Calculations on KTlI2 in R3m, no. 160 (constrained to the RbTlI2 lattice) with WC yield a theoretical band gap of 2.77 eV. Calculations on NaLiCuPS4 in I-4 with HSE06 yield a volume of 19.8 Å³/atom.